Computed values

Within r2SCAN meta-GGA, Na2ThF6 (P321) is found to have an ω_max of 476 cm-1, a highest LO phonon frequency at Γ of 475 cm-1, a DOS-weighted average phonon frequency ωav of 231 cm-1, a Debye temperature from the first moment of the phonon density of states of 443 K, a largest gap in the phonon spectrum of 0 cm-1 and a vibrational zero-point energy of 43.0 meV atom⁻¹.